DFT results

r2SCAN+rVV10 run on La2BaS4 [Pnma, no. 62] finished: rms displacement of Ba along the a axis at 298 K = 0.099 Å, rms displacement u_rms of Ba along [010] at T = 298 K = 0.093 Å, Ba c-axis RMS displacement at 298 K = 0.099 Å, rms displacement of La along the a axis at 298 K = 0.093 Å, rms displacement u_rms of La along [010] at T = 298 K = 0.081 Å, La c-axis RMS displacement at 298 K = 0.095 Å
DFT (r2SCAN) run on NiSrC2 [Amm2, no. 38] finished: rms displacement of Sr along the a axis at 298 K = 0.074 Å, rms displacement u_rms of Sr along [010] at T = 298 K = 0.078 Å, Sr c-axis RMS displacement at 298 K = 0.075 Å, rms displacement of Ni along the a axis at 298 K = 0.080 Å, rms displacement u_rms of Ni along [010] at T = 298 K = 0.064 Å, Ni c-axis RMS displacement at 298 K = 0.066 Å
r2SCAN+rVV10 run on CaZnTe2O6 [C2/c, no. 15] finished: rms displacement of Ca along the a axis at 298 K = 0.121 Å, rms displacement u_rms of Ca along [010] at T = 298 K = 0.136 Å, Ca c-axis RMS displacement at 298 K = 0.101 Å, rms displacement of Zn along the a axis at 298 K = 0.135 Å, rms displacement u_rms of Zn along [010] at T = 298 K = 0.142 Å, Zn c-axis RMS displacement at 298 K = 0.103 Å
r2SCAN+rVV10 run on AlAuSe2 [Ibam, no. 72] finished: rms displacement of Se along the a axis at 298 K = 0.113 Å, rms displacement u_rms of Se along [010] at T = 298 K = 0.126 Å, Se c-axis RMS displacement at 298 K = 0.112 Å